MgClF (space group P4/nmm) / r²SCAN / ΔHf -2.8 eV atom⁻¹
Tl4PbI6 (space group P4/mnc) / r2SCAN+rVV10 / ΔHf -0.7 eV atom⁻¹
calcite-type iron borate / r²SCAN / ΔHf -2.1 eV atom⁻¹
AlSiAs (space group Pnma) / HSE06+D3 / ΔHf -0.2 eV atom⁻¹
RbSb(CO3)F2 (space group P1) / r²SCAN / ΔHf -2.0 eV atom⁻¹
CaHI (calcium hydride iodide) (space group P4/nmm) / optB86b-vdW / ΔHf -1.2 eV atom⁻¹
LuTh2Si6 (space group P6/mmm) / r²SCAN / ΔHf -0.6 eV atom⁻¹
ScCo3B2 (space group P6/mmm), nonmagnetic calculation / r²SCAN / ΔHf -0.5 eV atom⁻¹
VO(OH)2 (vanadyl hydroxide) (space group Amm2) / r2SCAN+rVV10 / ΔHf -1.9 eV atom⁻¹
LaIrH2 (space group Cmcm) / r²SCAN / ΔHf -0.7 eV atom⁻¹
CaMg2GaN3 (space group Cm) / r²SCAN / ΔHf -0.8 eV atom⁻¹
CoGe2 (cobalt digermanide) (space group Cmce) / r²SCAN / ΔHf 0.0 eV atom⁻¹
Sc2OsIn (space group P4/mmm) / r²SCAN / ΔHf -0.6 eV atom⁻¹
Na5Li4Ta3S12 (space group P2/c) / HSE / ΔHf -1.3 eV atom⁻¹
LiPtZnAl (space group F-43m) / r²SCAN / ΔHf -0.7 eV atom⁻¹
Rb2Ga12Se13 (space group Amm2) / r2SCAN+rVV10 / ΔHf -0.7 eV atom⁻¹
CeNiC2 (space group Amm2) / r²SCAN / ΔHf -0.3 eV atom⁻¹
LaRhAsO (space group P4/nmm) / r²SCAN / ΔHf -2.2 eV atom⁻¹
BeZnH4 (space group C222_1) / r2SCAN+rVV10 / ΔHf 0.0 eV atom⁻¹
ScRu2Zn (space group Fm-3m) / GGA-PBEsol / ΔHf -0.1 eV atom⁻¹
Li7Ti2Al3 (space group P4mm) / r²SCAN / ΔHf -0.1 eV atom⁻¹
TlYSe2 (space group R3m) / r2SCAN+rVV10 / ΔHf -1.6 eV atom⁻¹
Sr3Pb5TeBr14 (space group Imm2) / r²SCAN / ΔHf -1.5 eV atom⁻¹
SnAs2S (space group Pmn2_1) / r2SCAN+rVV10 / ΔHf -0.3 eV atom⁻¹
KVO3 (potassium metavanadate) (space group Pbcm) / r²SCAN / ΔHf -2.5 eV atom⁻¹ [experimental value: formation enthalpy -1170 kJ/mol (orthorhombic)]
LiGa2Al (space group P4/mmm) / GGA-PBEsol / ΔHf -0.2 eV atom⁻¹
zeta-Ti4N3 / r²SCAN / ΔHf -1.7 eV atom⁻¹
RbBi (space group P4/mmm) / vdW-DF-cx / ΔHf -0.3 eV atom⁻¹
Pb2IBr2Cl (space group Pmc2_1) / r2SCAN+rVV10 / ΔHf -1.1 eV atom⁻¹
PdAu2Cl4 (space group I4/m) / r2SCAN+rVV10 / ΔHf -0.4 eV atom⁻¹
ZnSb2Po2I4 (space group P3m1) / HSE06+D3 / ΔHf -0.3 eV atom⁻¹
Na2Ca(CO3)2 (space group R-3) / r²SCAN / ΔHf -2.1 eV atom⁻¹